Simulation summary

When MgZnO2 (Pm) (+1% biaxial strain in the (010) plane) is calculated with vdW-DF-cx, the hole effective mass m<sub>h</sub>* harmonically averaged over directions is 0.893 m₀.

When orthorhombic In<sub>3</sub>PAs<sub>2</sub> (Pmm2) is calculated with DFT (PBEsol), the Debye characteristic temperature from elastic data is 251.5 K.